Calculated properties

CuCr₂S₄ [Fd-3m] was studied in r²SCAN, where its formation energy equals -0.89 eV per atom.